Computed values

Calculations on an In atom (bonded to 6 O; 3.69 Å from the defect) at interstitial H (charge -1; as a hydroxyl; nearest metals Zn at 2.2 Å, In at 2.4 Å, In at 2.6 Å, In at 2.8 Å and Ga at 3.3 Å) in amorphous oxide with a metal composition of In:Ga:Zn = 2:3:1 with HSE06 on r2SCAN geometries (remark: such values missed their lab check, which had only other elements; a learned potential made the glass; metals trap two of the electrons, and in HSE06 such forms are almost never as stable as charge +1) yield an indium-115 quadrupolar coupling C_Q of -200 MHz. Calculations on a Ga atom (bonded to 4 O at 1.83 to 1.92 Å) in amorphous In-Ga oxide (In:Ga = 1:5) (defect-free, quenched sample 6) with HSE06 on r2SCAN geometries (remark: such values missed their lab check; a learned potential made the glass) yield a ⁷¹Ga C_Q of 20.8 MHz. Calculations on an individual Re atom on the (111) surface of Ag with r2SCAN+rVV10 (remark: this method missed its lab check on barriers) yield an adatom migration barrier for hopping in the most favorable direction of 0.050 eV. Calculations on the reaction SiH4(g) → SiH3* + H* (dissociative adsorption; SiH3 goes to the Ge atom and H to the B atom) at the two atoms of one dimer (bare Ge and bare B) on clean Ge(001)-(2×1) (in-plane supercell area 2.56 nm²) with r2SCAN+rVV10 (remark: the saddle covers only a later part of the step) yield a transition-state interatomic distance of the Si–Ge bond made in the reaction of 2.62 Å, a transition-state interatomic distance of the H–B bond made in the reaction of 1.23 Å, a TS bond length of the Si–H bond that is cleaved of 1.93 Å and a lower bound on the size of the imaginary frequency along the reaction coordinate at the TS of 95 1/cm. With rev-vdW-DF2, we obtain for the band of the rock of CH3 bonded to C (mixed with the rock of CH2 bonded to C and N; the higher in wavenumber of 2 such; one mode per cell) at the reacting site before the step O-H* + O-SiH2(NEt2)* → (O)2SiH2* + HNEt2 (earlier: SiH2(NEt2)2 binds at O-H and loses NEt2 as HNEt2) on a-InGaZnO₄ with 6.9 surface OH sites per nm² (1.2 nm² per periodic cell) (remark: not checked against measurements; one small patch, and a learned potential made the glass) an out-of-plane IR intensity per cell of 3.1 km/mol. Calculations on a near-interface O vacancy complexed with 2 H atoms at a-SiO₂/β-Ga₂O₃(2̄01) (1.0 Å into β-Ga₂O₃ from interface 1) with HSE06 (remark: one site in one model; a metastable level; this method missed its lab check) yield an E(+1/0) − EV(β-Ga₂O₃) of 3.40 eV. With LAK on r2SCAN geometries, we obtain for an In atom (bonded to 6 O; 3.81 Å from the defect) at an O vacancy (charge +2; the missing O was bonded to 2 In and 2 Zn; nearest metals Zn at 2.3 Å, In at 2.3 Å, In at 2.4 Å, Zn at 2.9 Å and Zn at 3.2 Å) in amorphous oxide with a metal composition of In:Ga:Zn = 1:1:2 (remark: such values missed their lab check, which had only other elements; a learned potential made the glass; includes a lasting rearrangement of the glass; the sign means little, as η is near 1) an indium-115 quadrupolar coupling C_Q of 147 MHz. Calculations on the aqueous Ge(SiH₃)₃-SiH₃ + NH₂O⁻ reaction (Ge–Si cleavage, SiGe cluster model) (explicit solvation by 3 extra waters, 1 molar etchant, direct channel, not via an adduct) with PBE0-D3(BJ)/SMD//B3LYP-D4 (remark: this method missed its lab check; the change with temperature is unreliable; rough, as its top isn't a saddle; ωB97M-V's barriers for Ge and SiGe are far above those from measured etch rates) yield a log₁₀(k_TST/s⁻¹) per bond (80 °C, [etchant] = 1 M) of -10.9. Calculations on a C atom (in a molecule with no bond to the surface; bonded to 3 H and Si; one of 3 alike) of intact adsorbed SiMe3(NH2) on (101) surface of α-cristobalite SiO₂ with a single-silanol density of 4.9 nm⁻² (adsorbed at a surface density of 0.61 × 10¹⁴ per cm²) with r2SCAN on r2SCAN+rVV10 geometries yield a ground-state Bader charge of C of -0.76 e, a q_Bader(C) with the core hole (hole charge included) of -1.40 e, an adsorbate Bader electron gain in the core-hole state (overstates charge transfer) of 0.04 and a range of initial-state C 1s core-level shifts among like atoms (max − min) of 0.19 eV. With optB86b-vdW on r2SCAN geometries, we obtain for interstitial In in ZrN (space group Fm-3m) (remark: not checked against measurements; it pushes an atom of N off its site) a heat of solution of In from bulk indium of 12.11 eV. Calculations on an O atom (bonded to 2 In and 1 Zn at 1.88 to 2.13 Å) in amorphous oxide of In and Zn in the atomic ratio 1:2 (quenched, defect-free, sample ID 4) with r²SCAN (remark: such values missed their lab check; a learned potential made the glass) yield a ¹⁷O QCC (C_Q) of 2.66 MHz and an electric field gradient asymmetry parameter of 0.43. Calculations on an H atom (neighbours In at 1.84 Å (which has 4 O), In at 1.93 Å (5 O); nearest O at 2.61 and 2.64 Å; H at 2.09 Å) at an O vacancy holding two H (charge 0; as two H on metals; the missing O was bonded to 3 In and 1 Zn; nearest metals In at 2.2 Å, Zn at 2.2 Å, In at 2.3 Å, In at 2.5 Å and Ga at 3.2 Å) in amorphous oxide with a metal composition of In:Ga:Zn = 4:1:1 with r²SCAN (remark: such values missed their lab check, which had only other elements; a learned potential made the glass) yield a ²H quadrupole coupling constant C_Q of 0.047 MHz and an electric field gradient asymmetry parameter of 0.50.